DFT results

r²SCAN+D3(BJ) predicts that Ba$_{2}$CdSe$_{2}$F$_{2}$ [P$\bar{4}$m2] has a computed widest gap near the Fermi level of 2.444 eV and a computed gap between filled and empty levels of 2.444 eV.